compound  space group  system  method  remark  result
Fe4Ni  R-3m, #166  (10-11)-oriented surface, 4.2 Å thick film  DFT-PBEsol  -  average DOS within approximately ±0.2 eV of the Fermi level 1.179 states/eV per atom; spin polarisation in the vicinity of the Fermi level -50.06 %; largest atomic spin magnetic moment 2.747 μB
MgPd3Cu2  P-3m1  (10-10) surface, 14.7 Å film  DFT-PBEsol  -  average DOS within approximately ±0.2 eV of the Fermi level 0.271 states/eV per atom
CGa2Ti6  Fm-3m, #225  (111)-oriented surface, 18.7 Å thick film  DFT-PBEsol  -  average DOS within approximately ±0.2 eV of the Fermi level 1.279 states/eV per atom; spin polarisation in the vicinity of the Fermi level -2.35 %; largest atomic spin magnetic moment 0.419 μB
Au5Ga2Zn2  -  (001)-oriented film, thickness t ≈ 10 Å (ordered-cell indices), Cu substitution at the outermost Au sites  DFT (r2SCAN)  -  average DOS within approximately ±0.2 eV of the Fermi level 0.258 states/eV per atom
Au3Ca4Rh  R-3m, #166  (10-10)-oriented surface, 7.2 Å thick film  r2SCAN+D3(BJ)+SOC  doubtful  average DOS within approximately ±0.2 eV of the Fermi level 0.348 states/eV per atom
Al5CoRu4  P4/mmm, #123  (110)-oriented surface, 4.2 Å thick film  DFT-PBEsol  -  average DOS within approximately ±0.2 eV of the Fermi level 1.373 states/eV per atom; spin polarisation in the vicinity of the Fermi level -21.02 %; largest atomic spin magnetic moment 1.133 μB
Au2AgZn4  R-3m  (0001) surface, 13.8 Å film  r2SCAN+SOC  -  average DOS within approximately ±0.2 eV of the Fermi level 0.271 states/eV per atom
AgBa5Zn4  P4/mmm, #123  (110)-oriented surface, 8.5 Å thick film  HISS  -  average DOS within approximately ±0.2 eV of the Fermi level 0.804 states/eV per atom
Al4CoNi2Pt  P4mm, #99  -  hybrid DFT (HSE06)  -  average DOS within approximately ±0.2 eV of the Fermi level 0.277 states/eV per atom; spin polarisation in the vicinity of the Fermi level -5.00 %; largest atomic spin magnetic moment 1.375 μB
Ti2Al3  P4/m  (110) surface, 17.7 Å film  hybrid DFT (HSE06)  -  average DOS within approximately ±0.2 eV of the Fermi level 0.519 states/eV per atom
Cu4MoPt5  P4/mmm, #123  -  r2SCAN+D3(BJ)+SOC  -  average DOS within approximately ±0.2 eV of the Fermi level 0.701 states/eV per atom
FeCo2Ni2  I4mm  -  hybrid DFT (HSE06)  -  average DOS within approximately ±0.2 eV of the Fermi level 0.380 states/eV per atom; spin polarisation in the vicinity of the Fermi level -47.15 %; largest atomic spin magnetic moment 3.108 μB
Nb4SiBi2  -  (100) film, about 10 Å thick (on the ordered crystal's own axes)  hybrid DFT (HSE06)  -  average DOS within approximately ±0.2 eV of the Fermi level 0.536 states/eV per atom
Sc2Te4Y  -  (001)-oriented film, ca. 13 Å thick, in the ordered crystal's own setting  hybrid DFT (HSE06)  -  average DOS within approximately ±0.2 eV of the Fermi level 0.447 states/eV per atom
Ti5Co3Al2  P4/mmm  (110) surface, 8.1 Å film  DFT (r2SCAN)  doubtful: two programs disagree under PBEsol  average DOS within approximately ±0.2 eV of the Fermi level 0.704 states/eV per atom
Al3PtTaTi  Amm2, #38  (110)-oriented surface, 8.2 Å thick film  HISS  -  average DOS within approximately ±0.2 eV of the Fermi level 0.386 states/eV per atom
MoSi6Zr2  C222, #21  -  hybrid DFT (HSE06)  -  average DOS within approximately ±0.2 eV of the Fermi level 0.203 states/eV per atom
C2Hf3N2Zr  C2/m, #12  -  DFT (r2SCAN)  -  average DOS within approximately ±0.2 eV of the Fermi level 0.224 states/eV per atom
Hf5In  P4/mmm  (110) surface, 8.8 Å film  r2SCAN+SOC  -  average DOS within approximately ±0.2 eV of the Fermi level 1.038 states/eV per atom
Mg5In2Ga  I4/mmm  (100) surface, 11.1 Å film  DFT-PBEsol  doubtful  average DOS within approximately ±0.2 eV of the Fermi level 0.459 states/eV per atom
Li2PtAl  F-43m  (110) surface, 10.6 Å film  HSE12s  -  average DOS within approximately ±0.2 eV of the Fermi level 0.299 states/eV per atom
LaIrAl3  I4mm  -  r2SCAN-L  -  average DOS within approximately ±0.2 eV of the Fermi level 0.600 states/eV per atom
AuPt3  Pmmm, #47  (110)-oriented surface, 11.4 Å thick film  r2SCAN+SOC  -  average DOS within approximately ±0.2 eV of the Fermi level 1.291 states/eV per atom
PdZn5  Amm2  -  TASK  -  average DOS within approximately ±0.2 eV of the Fermi level 0.231 states/eV per atom